When Fe5Co6Si(001) surface (space group Immm) (17.7 Å thick layer) is calculated with r²SCAN, the theoretical band gap is 0.0 eV. When Pt4Ag(10-11) surface (space group R-3m) (9.5 Å thick layer) is calculated with PBEsol, the theoretical band gap is 0.0 eV. We ran PBEsol on V5Mo4Rh(101) surface (space group P4/mmm) (8.9 Å thick layer) and found that its theoretical band gap is 0.0 eV. We ran PBEsol on Ga13N2 (space group R-3m) and found that its theoretical band gap is 0.0 eV. When ZrInSn(001) surface (space group Cmcm) (10.4 Å thick layer) is calculated with r²SCAN, the theoretical band gap is 0.0 eV. We ran HSE06+D3(BJ) on NbMo2SSe5 (space group Cm) and found that its theoretical band gap is 0.0 eV. When a sheet of CaFAt (space group P4/nmm) (1 layer) is calculated with vdW-DF2, the theoretical band gap is 3.1 eV. We ran HISS+SOC on Ru2ZnAl3(101) surface (space group P4/mmm) (8.7 Å thick layer) and found that its theoretical band gap is 0.0 eV.